Simulation summary

When the (001) surface of Ca2Pd2Sb (C2/c) (ending in half a plane of Sb over Ca) is calculated with DFT (r2SCAN), the specific surface energy is 1.0 J m⁻².
We ran r2SCAN+rVV10 on Nb$_{3}$TeI$_{3}$Cl$_{4}$ (P3m1, #156) and found that its E_above_hull is 47 meV/atom, its atomisation energy per atom is 4.07 eV/atom, its crystal density is 5.02 g/cm3 and its heat of formation with spin-orbit effects included is -1.120 eV/atom.
We ran DFT (r2SCAN) on the (110) surface of La2CuO4 (Cmce) (ending in half a plane of Cu over La) and found that its out-of-plane displacement of outer copper atoms (positive away from the slab centre) is -0.47 Å.
We ran r2SCAN with HSE06 band edges on the Si vacancy in gamma-Y$_{2}$Si$_{2}$O$_{7}$ (P2$_{1}$/c, #14) (under the most favorable growth conditions for the defect) and found that its formation energy in the +1 charge state with the Fermi level at the valence band maximum is 4.49 eV, its formation energy in the 0 charge state with the Fermi level at the valence band maximum is 6.68 eV, its formation energy in the -1 charge state with the Fermi level at the valence band maximum is 9.26 eV, its formation energy in the -2 charge state with the Fermi level at the valence band maximum is 11.72 eV, its formation energy in the -3 charge state with the Fermi level at the valence band maximum is 15.05 eV and its formation energy in the -4 charge state with the Fermi level at the valence band maximum is 18.95 eV.